amorphous indium gallium zinc oxide with an atomic ratio of In:Ga:Zn = 2:3:1, O atom (bonded to 2 In, 1 Ga and 1 Zn; 3.62 Å from the defect) at an O vacancy holding two H (charge 0; as two H on metals; the missing O was bonded to 2 In, 1 Ga and 1 Zn; nearest metals In at 1.8 Å, Ga at 2.1 Å, Zn at 2.4 Å, In at 2.4 Å and In at 3.4 Å) / HSE06 on r2SCAN geometries (remark: such values missed their lab check; a learned potential made the glass) / oxygen-17 quadrupolar coupling C_Q: 3.24 MHz